{"compound": "Mg2O6SrTe", "space_group": "R-3", "method": "QSGW", "calculated band-gap energy [eV]": 6.96}
{"compound": "AsGa4PSb2", "space_group": "P-4m2", "system": "constrained to the In4PAsSb2 lattice", "method": "HISS+SOC", "remark": "doubtful: the k-points may have missed a band edge, or a crossing of bands", "calculated band-gap energy [eV]": 0.15}
{"compound": "W2Mo2Ru3Pt intermetallic", "space_group": "Cmm2", "method": "OFR2", "calculated band-gap energy [eV]": 0.00}
{"compound": "PdNiCuAl intermetallic", "space_group": "I-4m2", "method": "HSE06", "calculated band-gap energy [eV]": 0.00}
{"compound": "AlCdGaSe3Te", "space_group": "P1", "method": "LDA", "calculated band-gap energy [eV]": 1.53}
{"compound": "TiPdNiAl intermetallic", "space_group": "F-43m", "method": "HSE06", "calculated band-gap energy [eV]": 0.00}
{"compound": "In2GaAsPSb", "space_group": "P1", "method": "CAM-B3LYP", "calculated band-gap energy [eV]": 2.83}
{"compound": "ordered Ca0.8Sr0.2O", "space_group": "I4/m", "method": "HSE06", "calculated band-gap energy [eV]": 5.17}
{"compound": "Cs3RbAu2As2", "space_group": "Pm", "method": "PBEsol", "calculated band-gap energy [eV]": 0.74}
{"compound": "CuZr3N (copper zirconium nitride)", "space_group": "Pmmm", "method": "r2SCAN", "calculated band-gap energy [eV]": 0.00}
{"compound": "Be2Se4TeZn3", "space_group": "R3m", "system": "-3% biaxial strain parallel to (11-20)", "method": "DD-PBE0", "calculated band-gap energy [eV]": 2.47}
{"compound": "Sr2HfSe4 (strontium hafnium selenide)", "space_group": "I4/mmm", "method": "HSE12", "calculated band-gap energy [eV]": 1.11}
{"compound": "MgCd2Bi2 intermetallic", "space_group": "P-3m1", "method": "sX-LDA", "calculated band-gap energy [eV]": 0.00}
{"compound": "PbZnS2", "space_group": "Pmn21", "system": "on the lattice of HgZnS2", "method": "TPSSh", "remark": "doubtful: a control may not isolate what it is meant to, or may not be quite as described", "calculated band-gap energy [eV]": 1.49}
{"compound": "Mo3SSe5", "space_group": "P3m1", "method": "GFN1-xTB (tight binding)", "remark": "doubtful: it relaxed to a cell whose proportions differ from the given one's by over 8%", "calculated band-gap energy [eV]": 0.00}
{"compound": "CGe3Si2Sn2", "space_group": "Pmm2", "method": "HSE06", "calculated band-gap energy [eV]": 0.00}
{"compound": "Ga2In2SSe3", "space_group": "Pm", "system": "-3% biaxial strain parallel to (001)", "method": "DD-r2SCANH", "calculated band-gap energy [eV]": 2.41}
{"compound": "Cd2Hg4STe5", "space_group": "P3m1", "method": "PBE0", "calculated band-gap energy [eV]": 0.49}
{"compound": "C2GaPTa4", "space_group": "P-6m2", "method": "HSEsol", "calculated band-gap energy [eV]": 0.00}
{"compound": "K2BaO2", "space_group": "P-3m1", "method": "rSCAN", "calculated band-gap energy [eV]": 2.40}
{"compound": "PdCu4Sn intermetallic", "space_group": "F-43m", "method": "TPSS", "calculated band-gap energy [eV]": 0.00}
{"compound": "BaPtAs", "space_group": "P-6m2", "method": "HSE12", "calculated band-gap energy [eV]": 0.00}
{"compound": "AsNbSbTa", "space_group": "Pc", "method": "HSE06", "calculated band-gap energy [eV]": 0.00}
{"compound": "Hf2PtS6 (hafnium platinum sulfide)", "space_group": "P-3m1", "system": "uniaxially strained by -1% along [11-20]", "method": "TASK", "calculated band-gap energy [eV]": 1.43}